Computed values

At the rVV10 level, Sc6IrTeSe (space group P-62c, no. 190) (remark: doubtful: it includes the strain energy of another functional's geometry) shows a formation energy referenced to the P-62m phases of Sc6IrTe2 and Sc6IrSe2 of 9.524 meV per atom.